First-principles data

Compound & Space group & Functional & Wavenumber of the lowest-lying optical phonon at the Brillouin zone centre (negative if imaginary) [cm^-1] \\
\hline
HfRuIrGa & F-43m, no. 216 & DFT (LDA) & 172.2 \\